{"formula": "CmBO3", "sg": "Pnma", "xc": "r2SCAN+rVV10", "formation energy [eV/atom]": -3.23}
{"formula": "ReLiN2", "sg": "P6_3/mmc", "xc": "r2SCAN meta-GGA", "formation energy [eV/atom]": -0.67}